First-principles data

Within HSE06, MoMnPt$_4$Al$_2$ (P4mm, no. 99) is found to have a theoretical VBM–CBM gap of 0.00 eV. Within mTASK, ordered Mg$_{0.8}$Zn$_{0.2}$Se (R3m, no. 160) is found to have a theoretical VBM–CBM gap of 3.79 eV.